Task: estimate the RPBE//rev-vdW-DF2 result for the elementary step AlH(CH3)2* → AlH(CH3)* + CH3* on NiAl(110) (Al/Ni termination) precovered with 2.4 acetylacetonate per nm² (1.64 nm² cell, acac: acetylacetonate).
Answer: reverse reaction barrier with respect to separately adsorbed products 0.64 eV and transition-state energy referenced to the vapor-phase reactant 0.16 eV

Task: estimate the RPBE//rev-vdW-DF2 result for H2O2* → 2 OH* on Cl-precovered Mo(110) (8.9 Cl/nm²) (cell cross-section 1.12 nm^2) (remark: the layer rearranges into a higher form than its reference, and a lower one may exist; the barrier may be too high, as the path starts above the reactants' lowest state; the saddle is mainly another motion than the bond's breaking).
Answer: reverse reaction barrier with respect to separately adsorbed products 4.88 eV

Task: estimate the r2SCAN+rVV10//rev-vdW-DF2 result for the reaction HF* → F* + H* on Ru(0001) precovered with 11.8 F per nm² (1.02 nm² cell) (remark: the same calculation in rev-vdW-DF2 missed its lab check on clean surfaces' barriers).
Answer: reverse reaction barrier with respect to separately adsorbed products 0.45 eV and transition-state energy referenced to the vapor-phase reactant 1.10 eV

Q: What does r2SCAN+rVV10//rev-vdW-DF2 give for the reaction HN(CH3)2* → N(CH3)2* + H* on Al-terminated γ-TiAl(110) precovered with 8.8 C per nm² (cell cross-section 1.37 nm^2) (remark: the same calculation in rev-vdW-DF2 missed its lab check on clean surfaces' barriers; the surface itself rearranges; the layer rearranges into a lower form than its reference; an adsorbed state may be short-lived; the layer has a lower arrangement that the search missed; counts from the reactant's rearranged layer; may include a further rebuilding of the surface; the layer is metastable; the slab's lower magnetic state isn't used)?
A: The reverse reaction barrier with respect to separately adsorbed products is 1.45 eV.

Task: estimate the RPBE//rev-vdW-DF2 result for the reaction SiH3Cl* → SiH2Cl* + H* on Co/Si-terminated CoSi(100) precovered with 4.3 PF3 per nm² (1.17 nm² cell).
Answer: reverse reaction barrier with respect to separately adsorbed products 0.10 eV, transition-state energy referenced to the vapor-phase reactant 0.20 eV and change in transition-state energy from the clean surface, with both energies relative to the gas 0.59 eV

Task: estimate the r2SCAN+rVV10//rev-vdW-DF2 result for the reaction SiH3Cl* → SiH2Cl* + H* on Si-terminated IrSi(011) (axes b < a < c) precovered with 5.1 F per nm² (1.57 nm² cell) (remark: the same calculation in rev-vdW-DF2 missed its lab check on clean surfaces' barriers).
Answer: reverse reaction barrier with respect to separately adsorbed products 1.55 eV

Task: estimate the RPBE//rev-vdW-DF2 result for dissociation of adsorbed SiH3Cl into SiH3* and Cl* on the Ru/Si-terminated (110) surface of CsCl-type RuSi at a Cl precoverage of 7.2 nm⁻² (cell cross-section 0.97 nm^2) (remark: the saddle has no imaginary mode on a rigid slab; the surface itself rearranges; the layer rearranges into a higher form than its reference, and a lower one may exist).
Answer: reverse reaction barrier with respect to separately adsorbed products 0.71 eV, transition-state energy referenced to the vapor-phase reactant 1.54 eV and change in transition-state energy from the clean surface, with both energies relative to the gas 1.46 eV

Q: What does rev-vdW-DF2 give for the cleavage of NH* to H* + N* on Ir(211) predosed to a coverage of 9.1 NH/nm² (cell cross-section 1.09 nm^2) (remark: this method missed its lab check on clean surfaces' barriers; the layer rearranges into a higher form than its reference, and a lower one may exist; the barrier may be too high, as the path starts above the reactants' lowest state)?
A: The reverse reaction barrier with respect to separately adsorbed products is 0.81 eV.

Task: estimate the rev-vdW-DF2 result for the reaction Rh(Cp)* → Rh(cyclo[CCHCHCHCH])* + H* on Si-terminated MnP-type RhSi(011) (axes b < a < c) precovered with 15.2 Si per nm² (cell cross-section 1.58 nm^2) (remark: this method missed its lab check on clean surfaces' barriers; the surface itself rearranges; an adsorbed state may be short-lived).
Answer: reverse reaction barrier with respect to separately adsorbed products 2.02 eV

Q: What does RPBE//rev-vdW-DF2 give for CH2CHCH2* dissociation to CH2CHCH* + H* on the (100) face of Ni-terminated δ-Ni2Si, axes chosen so that b < a < c, carrying 11.5 Si per nm² (cell cross-section 1.05 nm^2) (remark: the surface itself rearranges; the layer rearranges into a higher form than its reference, and a lower one may exist; the barrier may be too high, as the path starts above the reactants' lowest state)?
A: The reverse reaction barrier with respect to separately adsorbed products is 1.15 eV.

Task: estimate the rev-vdW-DF2 result for WOCl4* → WCl4* + O* on Si-terminated tetragonal WSi2(112) with 14.5 preadsorbed Si atoms/nm² (cell cross-section 1.24 nm^2) (remark: this method missed its lab check on clean surfaces' barriers; the surface itself rearranges; an adsorbed state may be short-lived; the layer rearranges into a lower form than its reference; the barrier may be too high, as the path starts above the reactants' lowest state; the saddle has no imaginary mode on a rigid slab; the search may have missed a lower arrangement of the layer; further bonds break past the saddle).
Answer: reverse reaction barrier with respect to separately adsorbed products 1.67 eV

Task: estimate the RPBE//rev-vdW-DF2 result for the C54-TiSi2(111) surface step SiH2Cl2(a) → SiHCl2(a) + H(a) (Si-terminated, 1.7 C6H6/nm² preadsorbed) (cell cross-section 1.82 nm^2).
Answer: reverse reaction barrier with respect to separately adsorbed products 0.57 eV and transition-state energy referenced to the vapor-phase reactant 0.28 eV

Q: What does r2SCAN+rVV10//rev-vdW-DF2 give for the reaction Si2H6* → SiH3SiH2* + H* on Si-terminated NiSi2(111) precovered with 15.6 Ni per nm² (1.15 nm² cell) (remark: the same calculation in rev-vdW-DF2 missed its lab check on clean surfaces' barriers; the surface itself rearranges)?
A: The reverse reaction barrier with respect to separately adsorbed products is 0.24 eV and the transition-state energy referenced to the vapor-phase reactant is -2.84 eV.

Task: estimate the rev-vdW-DF2 result for the reaction Si3H8* + F* → SiH3SiH2SiH2* + HF* on Si-terminated tetragonal MoSi2(112) precovered with 14.5 F per nm² (1.24 nm² cell) (remark: this method missed its lab check on clean surfaces' barriers; the surface itself rearranges; an adsorbed state may be short-lived; the layer rearranges into a higher form than its reference, and a lower one may exist; the layer has a lower arrangement that the search missed; the barrier may be far too high, as the path may not begin at the reactant's lowest pose; may include a further rebuilding of the surface).
Answer: reverse reaction barrier with respect to separately adsorbed products 2.10 eV

Task: estimate the r2SCAN+rVV10//rev-vdW-DF2 result for the fragmentation of surface-bound Al(CH3)3 into surface-bound Al(CH3)2 and CH3 on RhAl(110) with Al/Rh termination and a pre-existing Rh adlayer of 15.8 atoms nm⁻² (cell cross-section 1.01 nm^2) (remark: the same calculation in rev-vdW-DF2 missed its lab check on clean surfaces' barriers; an adsorbed state may be short-lived; only an estimate, as no saddle converged; further bonds break past the saddle).
Answer: reverse reaction barrier with respect to separately adsorbed products 0.32 eV

Task: estimate the optB88-vdW//rev-vdW-DF2 result for the reaction Si3H8* → SiH3SiH2SiH2* + H* on Si-terminated CoSi2(111) precovered with 0.7 iPr-dad per nm² (1.49 nm² cell, iPr-dad: 1,4-diisopropyl-1,4-diazabutadiene) (remark: the same calculation in rev-vdW-DF2 missed its lab check on clean surfaces' barriers; an adsorbed state may be short-lived).
Answer: reverse reaction barrier with respect to separately adsorbed products 1.42 eV

Task: estimate the RPBE//rev-vdW-DF2 result for the elementary step AlH(CH3)2* → Al(CH3)2* + H* on IrAl(110) (Al/Ir termination, Ir precoverage 15.6 nm⁻²) (cell cross-section 1.02 nm^2) (remark: an adsorbed state may be short-lived).
Answer: reverse reaction barrier with respect to separately adsorbed products 0.51 eV

Q: What does RPBE//rev-vdW-DF2 give for the reaction Ta(Cp)* → Ta* + (Cp)* on Si-terminated TaSi2(10-12) precovered with 15.7 Si per nm² (1.53 nm² cell) (remark: the surface itself rearranges; the layer rearranges into a lower form than its reference; an adsorbed state may be short-lived; the layer has a lower arrangement that the search missed; the layer is metastable; DFT didn't follow the whole path)?
A: The reverse reaction barrier with respect to separately adsorbed products is 1.97 eV.

Q: What does r2SCAN+rVV10//rev-vdW-DF2 give for the reaction Si3H8* → SiH3SiH2SiH2* + H* on Ni/Si-terminated NiSi(111) precovered with 6.9 Cl per nm² (1.16 nm² cell) (remark: the same calculation in rev-vdW-DF2 missed its lab check on clean surfaces' barriers; the layer rearranges into a higher form than its reference, and a lower one may exist)?
A: The reverse reaction barrier with respect to separately adsorbed products is 0.50 eV.

Q: What does rev-vdW-DF2 give for the reaction SiH3CH3* → CH3* + SiH3* on Si-terminated NbSi2(10-12) precovered with 3.9 N(CH3)2 per nm² (cell cross-section 1.53 nm^2) (remark: this method missed its lab check on clean surfaces' barriers; the surface itself rearranges; the layer rearranges into a higher form than its reference, and a lower one may exist)?
A: The reverse reaction barrier with respect to separately adsorbed products is 2.17 eV and the transition-state energy referenced to the vapor-phase reactant is 1.75 eV.

Task: estimate the rev-vdW-DF2 result for the reaction Al(hfac)* → Al* + hfac* on Al-terminated θ-CuAl2(001) precovered with 8.2 F per nm² (1.83 nm² cell, hfac: hexafluoroacetylacetonate) (remark: this method missed its lab check on clean surfaces' barriers; the surface itself rearranges; the layer rearranges into a lower form than its reference; an adsorbed state may be short-lived; the barrier may be too high, as the path starts above the reactants' lowest state; the layer rearranges into a higher form than its reference, and a lower one may exist; may include a further rebuilding of the surface).
Answer: reverse reaction barrier with respect to separately adsorbed products 1.43 eV

Task: estimate the optB88-vdW//rev-vdW-DF2 result for the decomposition of adsorbed N(CH3)2 to adsorbed CH3NCH2 and adsorbed H on aluminum-terminated Al3Ta(110) with 17.2 preadsorbed aluminum atoms per square nanometer (cell cross-section 1.4 nm^2) (remark: the same calculation in rev-vdW-DF2 missed its lab check on clean surfaces' barriers; the surface itself rearranges; the barrier may be too high, as the path starts above the reactants' lowest state; the saddle has no imaginary mode on a rigid slab).
Answer: reverse reaction barrier with respect to separately adsorbed products 1.02 eV

Task: estimate the RPBE//rev-vdW-DF2 result for the fragmentation of surface-bound Al(CH3)3 into surface-bound Al(CH3)2 and CH3 on Al3Sc(111) with Al/Sc termination and a pre-existing Sc adlayer of 10.3 atoms nm⁻² (cell cross-section 1.16 nm^2) (remark: the barrier may be too high, as the path starts above the reactants' lowest state).
Answer: reverse reaction barrier with respect to separately adsorbed products 0.77 eV

Q: What does optB88-vdW//rev-vdW-DF2 give for Si3H8* → SiH3SiHSiH3* + H* on the Si-terminated Mo3Si(110) surface with 3.0 CO/nm² preadsorbed (cell cross-section 1.35 nm^2) (remark: the same calculation in rev-vdW-DF2 missed its lab check on clean surfaces' barriers; an adsorbate has partly split)?
A: The reverse reaction barrier with respect to separately adsorbed products is 0.67 eV.

Q: What does RPBE//rev-vdW-DF2 give for the reaction HCOOH* → HCO* + OH* on Rh(211) precovered with 1.7 (MeCp) per nm² (cell cross-section 1.78 nm^2) (remark: the layer rearranges into a lower form than its reference; the layer has a lower arrangement that the search missed)?
A: The reverse reaction barrier with respect to separately adsorbed products is 1.08 eV.